{"compound": "ordered Ta0.5Nb0.5Co2", "space_group": "P-6m2, #187", "system": "neutral missing Nb atom, 36-atom cell", "method": "DFT-PBEsol", "density of states within about 0.4 eV of the Fermi level [states/eV per atom]": 1.372, "spin polarisation near the Fermi level [%]": -8.59, "net spin moment of the cell [μB]": 9.775, "largest spin moment on one atom [μB]": 0.642}
{"compound": "Ca2Ni", "space_group": "Cmcm, #63", "system": "(001) facet, 4.0 Å film", "method": "DFT-r2SCAN", "work function [eV]": 2.43}
{"compound": "Y6CoBr10", "space_group": "P-1", "method": "DFT-HSE06", "lattice constant a [Å]": 7.316, "lattice constant b [Å]": 9.002, "lattice constant c [Å]": 9.195, "density [g/cm³]": 4.227, "mean distance to the nearest neighbour [Å]": 2.769, "shortest distance between two atoms [Å]": 2.523}
{"compound": "La2Au2Ga", "space_group": "P4/mbm, #127", "system": "(100) facet, 7.9 Å film", "method": "r2SCAN+SOC", "remark": "doubtful", "density of states within about 0.2 eV of the Fermi level [states/eV per atom]": 0.845}
{"compound": "Bi2InSe4I", "space_group": "C2/m", "system": "neutral Se vacancy (next to 2 Bi and 1 In), 24-atom cell, from the pure elements", "method": "WC", "remark": "doubtful: it includes the strain energy of another functional's geometry", "formation energy [eV]": 1.80}
{"compound": "TiSbSe4", "system": "neutral missing Sb atom in a sheet, 36-atom cell", "method": "DFT-HSE06", "density of states within about 0.4 eV of the Fermi level [states/eV per atom]": 0.150}
{"compound": "RuIr4", "space_group": "R-3m", "system": "(10-11) surface, 7.0 Å film", "method": "DFT-PBEsol", "surface energy [J/m2]": 3.27}
{"compound": "Hf4AlC3", "space_group": "P63/mmc, #194", "system": "neutral missing C atom (site 1 of 2), 48-atom cell", "method": "DFT-r2SCAN", "density of states within about 0.4 eV of the Fermi level [states/eV per atom]": 0.248}